Calculated properties

Task: estimate the r²SCAN+rVV10 result for a disordered solid solution of Cd₀.₈₈₆Mg₀.₁₁₄Se in F4̄3m, cubic.
Answer: ΔEf -0.81 eV atom⁻¹